{"formula": "In6GaSnP6", "sg": "R3", "case": "far pair", "xc": "r²SCAN", "interaction energy of the pair (negative for attraction) [eV]": -0.371}
{"formula": "MgSc₃Pd₂", "sg": "P4/mmm, No. 123", "case": "(110) surface, 4.7-Å-thick slab", "xc": "PBEsol", "density of states within about 0.2 eV of the Fermi level [states/eV per atom]": 1.044}